With QSGW, we obtain for Ge2SSe3 (Cm) (-3.6% biaxial strain in the (001) plane, other dimensions held) a calculated VBM–CBM gap of 2.73 eV.

Calculations on K2Tl2Se3S (Fmm2) with DFT-r2SCAN yield a calculated VBM–CBM gap of 1.47 eV.